DFT results

When TiTa2B3 (space group Cmcm) is calculated with r2SCAN+D4, the net moment is 0.00 μB per atom.
We ran PBEsol on MoAlSi (space group P3112) and found that its net moment is 0.00 μB per atom.
We ran r2SCAN+U on Ba7Ca2Mn5O20 (space group C2) and found that its net moment is 0.00 μB per atom.
When Ba4HgSi (space group P21/m) is calculated with r2SCAN, the net moment is 0.00 μB per atom.